Calculated properties

Mn$_{3}$FeSi$_{4}$ (R3, #146), dilute limit of Y doping by DFT (r2SCAN) -> E$_{sol}$(Y_Fe) 2.49 eV, solution energy of Y on the Fe site at saturation 4.32 eV, volume change per Y atom substituting for Fe 17.2 Å3